Computed values

[hybrid DFT (HSE06)] Ti3Si5C8 (P3m1), under biaxial strain of -2% in the (11-20) plane: atomic volume = 11.0 Å³/atom